GGA-PBEsol gives thallium bismuth diselenide (TlBiSe₂) (R-3m) (biaxial ε_∥ = -1.2%, (0001) plane) an ε_zz (z normal to the (0001) plane) of 1.351 %.
As measured, Fe3Ga (Fm-3m) has an ordered moment of 2.18 μB (for Fe, 298 K, site D). GGA-PBEsol predicts that L12 Fe3Ga (Pm-3m) (spins alternating (111) planes) has a density of states N(E) averaged over approximately E_F ± 0.4 eV of 1.097 states/eV per atom, a largest local magnetic moment (spin contribution) of 1.694 μB and a relative energy vs. the run started from ferromagnetic order of 170.1 meV per Fe atom.
DFT-LDA gives Pt1 Rh2 Ru3 (P3m1) (biaxial ε_∥ = -3%, (0001) plane) an electronic DOS g(E_F) of 1.131 states/eV per atom and a half-trace of the in-plane stress tensor (compression negative) of -23.17 GPa.
GGA-PBE gives Cu1 W1 (Cmmm) (at the lattice parameters of WAg) a mean NN distance of 2.704 angstrom and a mean Cu-site bond distance (CN = 14) of 2.992 angstrom.
GGA-PBE predicts that CsGaSeTe (Fmmm) has a formation energy of -0.81 eV/atom.
r2SCAN meta-GGA predicts that AgLiSe (P4/mmm) (on the lattice of InLiSe) has a density of states N(E) averaged over approximately E_F ± 0.2 eV of 0.308 states/eV per atom and an average electron speed at the Fermi level of 4.900 10⁵ m/s.
GGA-PBE gives Co2 Fe2 Ni1 Pt1 (P4mm) (biaxial ε_∥ = +1.2%, (001) plane) a lattice parameter a of 2.903 angstrom, a c lattice constant of 8.690 angstrom, a volumetric mass density of 10.96 g/cm³, a mean NN distance of 2.463 angstrom, a shortest Ni nearest-neighbour distance of 2.404 angstrom and a longest Ni bond length in the first coordination shell of 2.903 angstrom.
When unstrained Ge2 Pd2 Sr1 (ThCr2Si2 type, I4/mmm) is measured, the band gap is 0 eV (a metal, no gap). rSCAN gives Ge2 Pd2 Sr1 (I4/mmm) (at the lattice parameters of SrNi₂Ge₂) a computed E_g of 0.00 eV.
r2SCAN meta-GGA predicts that Ge2 Pb1 Sn1 (Pmn2₁) (biaxial ε_∥ = -3%, (001) plane) has a lattice parameter a of 4.271 angstrom, a cell parameter along the b axis of 8.555 angstrom, a c lattice constant of 6.412 angstrom, a volumetric mass density of 6.679 g/cm³, a mean NN distance of 2.650 angstrom and a shortest Pb nearest-neighbour distance of 2.703 angstrom.
revPBE predicts that Al4 Ba1 (I4/mmm) (pressurized to 8 GPa) has a density of states N(E) averaged over approximately E_F ± 0.2 eV of 0.246 states/eV per atom.
PBE0 gives N5 Sc4 Y1 (C2/m) (biaxial ε_∥ = +1%, (001) plane) a computed smallest valence-to-conduction band gap at the same k-point of 2.532 eV.
GGA-PBE predicts that Fe1 Ge3 Sm2 (P6/mmm) has an average volume per atom of 20.9 Å3/atom.